DFT results

HISS predicts that Zn substituting for Hf near the a-HfO2/a-InGa3Zn2O8 interface (5.6 Å into the amorphous HfO2 from interface 2, at a site bonded to 7 O) (remark: one site in one model; shallow levels aren't counted; includes a wider rearrangement of the stack) has a stable charge with the Fermi level at the VBM of amorphous InGa3Zn2O8 of 2 e and a stable charge with the Fermi level at the CBM of amorphous InGa3Zn2O8 of -2 e.